Simulation summary

We ran HISS on Al2O3/GaN(0001) with N_O near the interface (interface 2, GaN (000-1) (N face)/amorphous Al2O3, d = 1.8 Å into the Al2O3, site bonded to 3 Al atoms) (remark: one site in one model; one charge is only metastable; includes a wider rearrangement of the stack; the same calculation in HSE06 missed its lab check) and found that its Fermi level position above the GaN VBM where the stable charge state changes between +3 and +2 is -0.17 eV.
We ran r2SCAN on near-interface Ga dangling bond (N3 backbonds) + OH, SiO2 on polar GaN (0.7 Å from the SiO2/Ga-face GaN(0001) interface (interface 1), on the GaN side) (remark: one site in one model; one charge is only metastable; a lower structure may be missing; the passivant also bonds to other atoms; its depth differs with its charge; the same calculation in HSE06 missed its lab check) and found that its Fermi level position above the GaN VBM where the stable charge state changes between +1 and 0 is -0.77 eV.